According to rev-vdW-DF2//r²SCAN+rVV10, the reaction Ga(CH3)* + F* + Al(CH3)3(g) → Ga(CH3)2* + AlF(CH3)2(g) at a top Ga atom (originally bonded to 6 F) on GaF3(01-12) at its sixfold site (2.01 nm² cell) (remark: not checked against measurements; a state may be metastable) has a reaction energy of the ligand's uptake of -0.49 eV. At the LDA on r²SCAN+rVV10 geometries level, a free-standing (100) slab of monoclinic (P21/c) HfO2 with 6 cation layers (1 O replaced by NH on each surface per 27 Å² cell) (remark: not checked against measurements) shows a surface energy (mean of both faces, relative to the crystal and free NH3 and H2O at 0 K) of 2.57 J/m², an energy relative to the bulk monoclinic (P21/c) phase and free NH3 and H2O at 0 K of 726.2 meV per cation and an energy change from the bare film (per O replaced by NH, taking up NH3 and giving off H2O, negative if favorable) of 0.902 eV. At the DFT (r2SCAN) level, substitutional Na on the Ga site at a pure-screw threading dislocation (b = c) in hexagonal gallium(III) nitride (P63mc) (b = [0001], line direction [0001], lowest-energy core found, one defect every 10.4 Å along the line) (remark: this method missed its lab check in Si) shows a binding energy to the dislocation (positive if they attract, Fermi level 1.02 eV above the valence band) of 3.46 eV and a binding energy to the dislocation (positive if they attract, Fermi level 2.25 eV above the valence band) of 1.86 eV. According to r²SCAN on r²SCAN+rVV10 geometries, the adsorbed product of the step N-H* + WF6 → N-WF5* + HF on β-Si3N4(0001) surface with 6.0 NH2 and 6.0 NH groups per nm² (coverage 0.67 × 10¹⁴ cm⁻²) (remark: the product may have lower forms) has a shift of the vacuum level by the adsorbate (relative to the adsorbate-free surface) of 1.98 eV. According to DFT (r2SCAN), a Zn atom (bonded to 4 O; 3.48 Å from the defect) at an O vacancy holding one H (charge +1; as H on metal; the missing O was bonded to 3 In; nearest metals In at 2.1 Å, In at 2.1 Å, In at 2.6 Å, In at 3.3 Å and Zn at 3.5 Å) in amorphous 2:1:2 indium-gallium-zinc oxide (remark: not checked against measurements; a learned potential made the glass; without the cell's charged background, about 0.2 eV higher per unit of positive charge; with the core hole its sign may differ) has an initial-state Zn 1s binding-energy shift (relative to its element's mean in the defect-free film) of -0.10 eV and an initial-state Zn 1s binding-energy shift (relative to the same atom without the defect) of 0.04 eV. At the DD-PBE0 level, a-In2O3:O_i (mean across sites, EF at CBM, reservoir ½O2) (remark: a learned potential made the glass; not checked against measurements, and a related check on crystals missed) shows a formation energy (charge 0) of 0.84 eV and a formation energy (charge -2) of -0.59 eV. According to harmonic transition-state theory on r²SCAN+rVV10//rev-vdW-DF2, the reaction cyclo[CH(SiI)CHCHCHCH]* → (Cp)* + SiI* on Ni-terminated δ-Ni2Si(100) (axes b < a < c) (remark: the same calculation in rev-vdW-DF2 missed its lab check on barriers; a bond is so stretched that an adsorbate may be little more than its pieces) has a log10 of the backward rate constant in s⁻¹ (300 °C, per site at unit coverages) of 6.8. At the hybrid DFT (HSE06) level, the N_O defect in amorphous InGaZnO4 with a low mass density of 4.75 g cm⁻³ (Fermi level at the conduction band edge, reference states ½N2 and ½O2, oxygen site with original nearest neighbors Ga (1.86 Å) and Zn (1.96, 2.00, 2.07 Å)) (remark: a learned potential made the glass; not checked against measurements, and a related check on crystals missed; one site in one model) shows a formation energy (charge +1) of 6.48 eV and a formation energy (charge -1) of 3.95 eV. At the RPBE//r²SCAN+rVV10 level, the reaction Hf(acac)3* + F* → Hf vacancy + HfF(acac)3(g) at a top Hf atom (originally bonded to 6 F) on HfF4 (100) surface (cell area 1.52 nm²) (remark: not checked against measurements; a state may be metastable) shows a desorption energy of the etch product of -1.66 eV. According to r²SCAN+rVV10//rev-vdW-DF2, the reaction MoCp2* + O* → Mo(cyclo[CCHCHCHCH])(Cp)* + OH* on Mo(111) (remark: this method puts whole depositions too far uphill) has a reaction energy (each species adsorbed separately) of 0.41 eV. According to hybrid DFT (HSE06), an O vacancy near the interface of amorphous SiO2 on amorphous InGaZnO4 (model 2) (1.7 Å into the amorphous SiO2 from interface 1) (remark: one site in one model; includes a wider rearrangement of the stack; this method missed its lab check) has a transition level above valence band of amorphous InGaZnO4 (+2/0) of 2.22 eV. At the harmonic transition-state theory on optB88-vdW//rev-vdW-DF2 level, the reaction CF3C(O)CC(CF3)O* → CF2C(O)CC(CF3)O* + F* on Rh(211) (remark: the same calculation in rev-vdW-DF2 missed its lab check on barriers) shows a log10 of the forward rate constant in s⁻¹ (200 °C) of 5.7, a log10 of the forward rate constant in s⁻¹ (300 °C) of 7.0, a log10 of the forward rate constant in s⁻¹ (400 °C) of 8.0 and a log10 of the backward rate constant in s⁻¹ (300 °C, per site at unit coverages) of -2.3. According to PBE0-D3(BJ)//ωB97X-D3(BJ), dissociative ionization of gaseous WO2F into WOF + O⁺ + 2 e⁻ by electron impact (remark: not checked against measurements) has a thermochemical threshold energy at 0 K of 20.79 eV. According to r²SCAN+rVV10, NO on a clean silicon (100) surface, p(2×2) reconstruction with asymmetric (buckled) dimers (intact molecule, surface coverage 0.85 nm^-2) has a deformation energy of the surface of 1.32 eV, a deformation energy of the adsorbate of 2.88 eV, an interaction energy of the deformed adsorbate and surface of -6.42 eV, a nonlocal dispersion term of the adsorption energy of -0.13 eV, a zero-point energy change on adsorption of 0.06 eV and a highest harmonic wavenumber of the adsorbate of 848 cm-1. According to r²SCAN+rVV10 with HSE06 band edges, magnesium on the molybdenum site in 2H-molybdenum diselenide (growth conditions chosen to minimise the dopant's formation energy, chemical potentials of -2.88 eV (Mg) and -2.13 eV (Mo) referenced to the elements) (remark: the defect may not keep this charge in a larger cell; not checked against measurements) has a formation energy with Fermi level at valence band top (charge +2) of 4.16 eV and a formation energy with Fermi level at valence band top (charge +1) of 3.86 eV. According to PBEsol ΔSCF on r²SCAN+rVV10 geometries, a surface Ru atom (bonded to 9 Ru, and to N of the adsorbate; 0.1 Å above the adsorbate-free surface's top heavy atom; one of 3 alike) beside intact adsorbed NO on bare Ru(0001) (coverage 0.99 per nm²) has a core-level Ru 3d5/2 binding energy (from the Fermi level, calibrated to one measured line) of 279.74 eV and a core-level Ru 3d5/2 binding-energy shift (relative to the substrate's own line) of -0.25 eV. According to DD-PBE0, (O2)_i in a-InZnO (In:Zn = 5:1) (void-adjacent site where it sits as triplet O2 in charge state 0, neither O bonded to a metal) (remark: a learned potential made the glass; not checked against measurements, and a related check on crystals missed; one site in one model) has an effective correlation energy U of 0.11 eV. According to harmonic transition-state theory on rev-vdW-DF2, the reaction Al(CH3CH(CH2)CH3)2I* → Al(CH3CH(CH2)CH3)I* + CH3CH(CH2)CH3* on Al/Sc-terminated Al3Sc(111) (remark: this method missed its lab check on barriers; an adsorbate has partly split) has a log10 of the forward rate constant in s⁻¹ (200 °C) of 5.0, a log10 of the forward rate constant in s⁻¹ (300 °C) of 6.3 and a log10 of the forward rate constant in s⁻¹ (400 °C) of 7.2. At the DFT (r2SCAN) level, interstitial H next to interstitial H in Cu2O (Pn-3m) (charge 0, C1 symmetry, local vibrational mode: the 2nd highest of 6 found about its light atoms, mainly a stretch of Cu-H) (remark: the structure may be metastable in r2SCAN; the defect has a further local mode, which wasn't calculated; rough, as the stretch pulls hard on its neighbours) shows an isotope shift of the harmonic wavenumber (D in place of H at both of the defect's H) of -430.8 cm-1 and a harmonic H/D wavenumber ratio (D in place of H at both of the defect's H) of 1.403. According to ωB97M-V//ωB97X-D3(BJ), the gas-phase dissociative electron attachment e⁻ + AlPhCl → AlPh + Cl⁻ (remark: not checked against measurements) has a thermochemical threshold energy at 0 K of -0.10 eV. At the transition-state theory on r²SCAN+rVV10 (no better than guessing on published processes) level, the initial uptake of tricarbonyl(trimethylenemethane)ruthenium after the inhibitor 2,2,6,6-tetramethyl-3,5-heptanedione (enol) (100 Pa; a full layer wherever it stays) on bare Ru(0001) versus methylated amorphous SiO2 (a model of SiOCH), with 2.8 Si-CH3 and 1.4 OH per nm² (precursor at 10 Pa) (remark: this method missed its lab check on sticking probabilities; first steps on ideal surfaces, not a film's selectivity; one patch of a glass that a learned potential made; the slab may have a lower form; this approach missed its lab check on selectivity; uptake on Ru(0001) is rough; uptake on SiOCH may be too low) shows a log10 of the uptake rate on Ru(0001) over that on SiOCH (150 °C) of -13.4. According to DD-r²SCAN, lithium on the gallium site adjacent to an oxygen vacancy in beta-gallium(III) oxide (C2/m) (energetically preferred configuration in each charge state) (remark: the supercell may bias an open shell's anisotropy; not checked against measurements) has a lowest principal value of the elastic dipole (positive if it expands the crystal) (charge +1, Fermi level at the valence band top) of 2.3 eV, a middle principal value of the elastic dipole (positive if it expands the crystal) (charge +1, Fermi level at the valence band top) of 3.3 eV and a highest principal value of the elastic dipole (positive if it expands the crystal) (charge +1, Fermi level at the valence band top) of 6.1 eV. At the harmonic transition-state theory on r²SCAN+rVV10//rev-vdW-DF2 level, the reaction AlH3Cl* + TiCl3* → TiHCl3* + AlH2Cl* on Al-terminated γ-TiAl(110) (remark: the same calculation in rev-vdW-DF2 missed its lab check on barriers; a bond is so stretched that an adsorbate may be little more than its pieces; the energy of spin polarization is rev-vdW-DF2's; the slab's lower magnetic state isn't used) shows a log10 of the forward rate constant in s⁻¹ (200 °C, per site at unit coverages) of 12.0, a log10 of the forward rate constant in s⁻¹ (300 °C, per site at unit coverages) of 12.1 and a log10 of the forward rate constant in s⁻¹ (400 °C, per site at unit coverages) of 12.2. At the r²SCAN on HSE06 geometries level, interstitial C in alpha-quartz SiO2 (P3221) (charge +1, spin 1/2, about C1 symmetry, nucleus: Si with 3 O at 1.58 to 1.59 Å and 1 C at 2.00 Å, 2.64 Å from the atom with the most spin) (remark: a lower, rearranged state exists) shows a net spin on the atom (in its Voronoi cell) of 0.096 electrons. At the CCSD(T)//ωB97X-D3(BJ) level, dissociative electron capture by gaseous TaOI to give TaO + I⁻ (remark: not checked against measurements; a ground state's spin is unsure) shows a thermochemical threshold energy at 0 K of -0.22 eV. At the r²SCAN-D4//ωB97X-D3(BJ) level, the gas-phase dissociative ionization e⁻ + GaH(OtBu) → Ga(OtBu)⁺ + H + 2 e⁻ (remark: not checked against measurements) shows a thermochemical threshold energy at 0 K of 9.73 eV. According to r²SCAN+rVV10, the 180° domain boundary on (21-30) in wurtzite Zn0.833Mg0.167O (stepped IDB* (a kink each 2½ cells), propagating through movement of those kinks, one randomly drawn configuration (216 sites)) has a lattice constant a (of a single domain) of 3.232 Å and a lattice constant c (of a single domain) of 5.179 Å. According to rev-vdW-DF2 on r²SCAN+rVV10 geometries, Mg adatom on a free-standing 1T-PtSe2 monolayer with a nearest-neighbour Se divacancy across the layer, one vacancy in the top and one in the bottom face (remark: the same calculation in r2SCAN+rVV10 missed its lab check) has a binding energy (at its deepest site, against the free atom, positive if bound) of 2.66 eV, an energy relative to the free atom (at the transition state for passing through) of -1.61 eV, an energy relative to an adatom on the pristine sheet (at its deepest site) of -1.95 eV and an energy relative to an adatom on the pristine sheet (at the transition state for passing through) of -0.90 eV. At the DD-RSH-CAM level, silver on the yttrium site in cubic yttria (Ia-3) (Wyckoff 8a site, 6-fold coordinated by O, mean neighbour distance 2.28 Å) (remark: less sure for a partly filled d or f shell; a charge may not be stable; the carriers may be the host's own; the host's gap may be too wide) shows a transition level above valence band (-2/-4) of 6.87 eV and a transition level below conduction band (-2/-4) of 0.22 eV. At the ωB97M-V//ωB97X-D3(BJ) level, gaseous TiH4 (name: titanium tetrahydride) (remark: not checked against measurements; unsure, as CCSD(T) disagrees; spin-contaminated) shows an adiabatic ionization energy (the cation is rearranged) of 7.27 eV. At the DFT (r2SCAN) level, Ti_Si at the Σ11 (113)[1-10] symmetric tilt grain boundary in CaF2-type CoSi2 (Si-site substitution, d = 2.4 Å from the GB plane, GB area per solute 0.94 nm²) (remark: not checked against measurements) shows a segregation energy from a substitutional site in bulk CoSi2 (negative if bound) of -0.49 eV. According to a collision-limit estimate on ωB97M(2)//PBE0-D3(BJ), the gas-phase reaction [LaEt3]2 → 2 LaEt3 (remark: not checked against measurements) has a log10 of an upper bound on the high-pressure rate constant in s⁻¹ (200 °C) of -3.8, a log10 of an upper bound on the high-pressure rate constant in s⁻¹ (300 °C) of 0.1 and a log10 of an upper bound on the high-pressure rate constant in s⁻¹ (400 °C) of 2.9.